Computed values

Formula & System & Functional & Remark & Result \\
\hline
protonolysis reaction SiH2I2(g) + PH3(g) → PH2SiH2I(g) + HI(g) & - & transition-state theory with Eckart tunneling on ωB97M-V//ωB97X-D3(BJ) & this method missed its lab check on rates & log10 of the reaction probability per collision (100 °C, high-pressure limit) -20.4; log10 of the reaction probability per collision (200 °C, high-pressure limit) -17.0; log10 of the reaction probability per collision (300 °C, high-pressure limit) -14.7; log10 of the reaction probability per collision (400 °C, high-pressure limit) -13.0 \\
homogeneous gas reaction Al(CH3)2Cl + O → Al(CH2)(CH3)Cl + OH (abstraction by O) & - & transition-state theory with Eckart tunneling on ωB97M-V//ωB97X-D3(BJ) & in ωB97M-V at 300 °C it's limited by collisions, so only an upper bound; overstated, as the saddle lies below the reactants; the pair may be trapped as a complex & log10 of the reaction probability per collision (100 °C, high-pressure limit) 0.0; log10 of the reaction probability per collision (200 °C, high-pressure limit) 0.0; log10 of the reaction probability per collision (300 °C, high-pressure limit) 0.0; log10 of the reaction probability per collision (400 °C, high-pressure limit) 0.0 \\
silylation channel of the gas-phase PtCl2(CO)2 + Si2Cl6 reaction leading to Pt(SiCl3)Cl(CO)2 + SiCl4 & - & transition-state theory with Eckart tunneling on ωB97M-V//ωB97X-D3(BJ) & not checked against measurements & log10 of the reaction probability per collision (100 °C, high-pressure limit) -32.7; log10 of the reaction probability per collision (200 °C, high-pressure limit) -27.2; log10 of the reaction probability per collision (300 °C, high-pressure limit) -23.5; log10 of the reaction probability per collision (400 °C, high-pressure limit) -21.0 \\
exchange reaction TaH2(CH3)Cl2(g) + SiH4(g) → TaH3Cl2(g) + SiH3CH3(g) & - & transition-state theory with Eckart tunneling on ωB97M-V//ωB97X-D3(BJ) & not checked against measurements & log10 of the reaction probability per collision (100 °C, high-pressure limit) -17.0; log10 of the reaction probability per collision (200 °C, high-pressure limit) -14.4; log10 of the reaction probability per collision (300 °C, high-pressure limit) -12.7; log10 of the reaction probability per collision (400 °C, high-pressure limit) -11.5 \\
gas-phase abstraction Cu(Me-amd) + NH2 → Cu(CH3NC(CH2)NCH3) + NH3 & Me-amd: N,N'-dimethylacetamidinate & transition-state theory with Eckart tunneling on ωB97M-V//ωB97X-D3(BJ) & not checked against measurements; overstated, as the saddle lies below the reactants; the pair may be trapped as a complex & log10 of the reaction probability per collision (100 °C, high-pressure limit) -5.3; log10 of the reaction probability per collision (200 °C, high-pressure limit) -5.4; log10 of the reaction probability per collision (300 °C, high-pressure limit) -5.5; log10 of the reaction probability per collision (400 °C, high-pressure limit) -5.5 \\
gas-phase reaction HfI4 + SiCl(OSiH3)3 → HfClI3 + SiI(OSiH3)3 & second reactant: a molecular model of a chloride; surface modeled: silica & transition-state theory with Eckart tunneling on ωB97M-V//ωB97X-D3(BJ) & not checked against measurements; another of the model's groups binds in the highest saddle, which may lie too low & log10 of the reaction probability per collision (100 °C, high-pressure limit) -15.8; log10 of the reaction probability per collision (200 °C, high-pressure limit) -14.0; log10 of the reaction probability per collision (300 °C, high-pressure limit) -12.8; log10 of the reaction probability per collision (400 °C, high-pressure limit) -11.9 \\
the gas-phase oxidative addition IrCl3 + CH3OH → IrH(CH3O)Cl3 & - & transition-state theory with Eckart tunneling on ωB97M-V//ωB97X-D3(BJ) & this method missed its lab check on rates; may be far slower at low pressure; the pair may be trapped as a complex; strong spin-orbit coupling is left out & log10 of the reaction probability per collision (100 °C, high-pressure limit) -13.2; log10 of the reaction probability per collision (200 °C, high-pressure limit) -11.6; log10 of the reaction probability per collision (300 °C, high-pressure limit) -10.5; log10 of the reaction probability per collision (400 °C, high-pressure limit) -9.7 \\
gas-phase oxygen transfer Ir(acac)(cod) + N2O → IrO(acac)(cod) + N2 & acac: acetylacetonate, cod: 1,5-cyclooctadiene & transition-state theory with Eckart tunneling on ωB97M-V//ωB97X-D3(BJ) & this method missed its lab check on rates; needs a change of spin, so may be far slower; strong spin-orbit coupling is left out; a far lower saddle may exist & log10 of the reaction probability per collision (100 °C, triplet path, high-pressure limit) -24.7; log10 of the reaction probability per collision (200 °C, triplet path, high-pressure limit) -20.2; log10 of the reaction probability per collision (300 °C, triplet path, high-pressure limit) -17.3; log10 of the reaction probability per collision (400 °C, triplet path, high-pressure limit) -15.2 \\
the gas-phase protolysis InCp + N2H4 → In(NH2NH) + CpH & - & transition-state theory with Eckart tunneling on ωB97M-V//ωB97X-D3(BJ) & this method missed its lab check on rates & log10 of the reaction probability per collision (100 °C, high-pressure limit) -19.6; log10 of the reaction probability per collision (200 °C, high-pressure limit) -16.4; log10 of the reaction probability per collision (300 °C, high-pressure limit) -14.2; log10 of the reaction probability per collision (400 °C, high-pressure limit) -12.7 \\
protonolysis reaction W(CH3O)F5(g) + CH3OH(g) → W(CH3O)2F4(g) + HF(g) & - & transition-state theory with Eckart tunneling on ωB97M-V//ωB97X-D3(BJ) & this method missed its lab check on rates & log10 of the reaction probability per collision (100 °C, high-pressure limit) -13.7; log10 of the reaction probability per collision (200 °C, high-pressure limit) -12.1; log10 of the reaction probability per collision (300 °C, high-pressure limit) -11.1; log10 of the reaction probability per collision (400 °C, high-pressure limit) -10.3 \\
the gas-phase silylation IrCl(CO)3 + SiHCl3 → Ir(SiCl3)(CO)3 + HCl & - & transition-state theory with Eckart tunneling on ωB97M-V//ωB97X-D3(BJ) & not checked against measurements & log10 of the reaction probability per collision (100 °C, high-pressure limit) -12.0; log10 of the reaction probability per collision (200 °C, high-pressure limit) -10.8; log10 of the reaction probability per collision (300 °C, high-pressure limit) -10.1; log10 of the reaction probability per collision (400 °C, high-pressure limit) -9.5 \\
vapor-phase protolysis NiCl2 + CH3C(O)OH -> Ni(CH3C(O)O)Cl + HCl & - & transition-state theory with Eckart tunneling on ωB97M-V//ωB97X-D3(BJ) & this method missed its lab check on rates; overstated, as the saddle lies below the reactants & log10 of the reaction probability per collision (100 °C, high-pressure limit) -0.2; log10 of the reaction probability per collision (200 °C, high-pressure limit) -0.8; log10 of the reaction probability per collision (300 °C, high-pressure limit) -1.3; log10 of the reaction probability per collision (400 °C, high-pressure limit) -1.7 \\
gas-phase oxidative addition Ru(PhEt) + H2S → RuH(PhEt)(SH) & PhEt: ethylbenzene & transition-state theory with Eckart tunneling on ωB97M-V//ωB97X-D3(BJ) (ωB97X-V for some structures) & this method missed its lab check on rates; in ωB97M-V at 300 °C it's limited by collisions, so only an upper bound; needs a change of spin, so may be far slower; overstated, as the saddle lies below the reactants; may be far slower at low pressure & log10 of the reaction probability per collision (100 °C, triplet path, high-pressure limit) 0.0; log10 of the reaction probability per collision (200 °C, triplet path, high-pressure limit) 0.0; log10 of the reaction probability per collision (300 °C, triplet path, high-pressure limit) 0.0; log10 of the reaction probability per collision (400 °C, triplet path, high-pressure limit) 0.0 \\
the gas-phase protolysis Mo(NH2)Cl4 + NH3 → Mo(NH2)2Cl3 + HCl & - & transition-state theory with Eckart tunneling on ωB97M-V//ωB97X-D3(BJ) & this method missed its lab check on rates & log10 of the reaction probability per collision (100 °C, high-pressure limit) -8.5; log10 of the reaction probability per collision (200 °C, high-pressure limit) -7.7; log10 of the reaction probability per collision (300 °C, high-pressure limit) -7.1; log10 of the reaction probability per collision (400 °C, high-pressure limit) -6.7 \\
gas-phase protolysis Ti(NH2)2CpCl + NH3 → Ti(NH2)3Cp + HCl & - & transition-state theory with Eckart tunneling on ωB97M-V//ωB97X-D3(BJ) & this method missed its lab check on rates; a lower saddle may exist & log10 of the reaction probability per collision (100 °C, high-pressure limit) -16.7; log10 of the reaction probability per collision (200 °C, high-pressure limit) -13.9; log10 of the reaction probability per collision (300 °C, high-pressure limit) -12.0; log10 of the reaction probability per collision (400 °C, high-pressure limit) -10.7 \\
formation of IrH(Me-amd)(OH)(CO) from Ir(Me-amd)(CO) and H2O by gas-phase oxidative addition & Me-amd: N,N'-dimethylacetamidinate & transition-state theory with Eckart tunneling on ωB97M-V//ωB97X-D3(BJ) & this method missed its lab check on rates; overstated, as the saddle lies below the reactants; may be far slower at low pressure & log10 of the reaction probability per collision (100 °C, high-pressure limit) -0.8; log10 of the reaction probability per collision (200 °C, high-pressure limit) -1.6; log10 of the reaction probability per collision (300 °C, high-pressure limit) -2.1; log10 of the reaction probability per collision (400 °C, high-pressure limit) -2.5 \\